* Ni2InGe (nickel indium germanide) (Pmmn): r2SCAN net magnetic moment 0.00 μB per atom